Simulation summary

ZnPd2CoFeV3 [P4mm, tetragonal] | DFT-r2SCAN | incompressibility: 160 GPa
ScGeSeF5 [Imma, orthorhombic] | r2SCAN+rVV10 | incompressibility: 50 GPa
copper cobalt oxide (CuCoO2) [R-3m, rhombohedral] | r2SCAN+U | incompressibility: 201 GPa
manganese nickel arsenide (Mn4Ni3As4) [P-43m, cubic] | DFT-r2SCAN | incompressibility: 114 GPa
Zr2ReB3 [Cmcm] | DFT-r2SCAN | incompressibility: 248 GPa
Mn5TeCl9 [P21212] | r2SCAN+rVV10 | incompressibility: 45 GPa
V-Mn compound V2Mn [I4/mmm, tetragonal] | DFT-r2SCAN | incompressibility: 84 GPa
Sc-Mo-Fe compound Sc2MoFe3 [P63/mmc, hexagonal] | DFT-r2SCAN | incompressibility: 117 GPa